Formula & Symmetry & System & Method & Result \\
\hline
HoErWB6 & Pbam & (311) surface & r²SCAN+rVV10 & work function φ 3.84 eV \\
PdMo13S26 & R3 & neutral S vacancy, S-rich & r²SCAN+rVV10 & defect formation energy 1.57 eV \\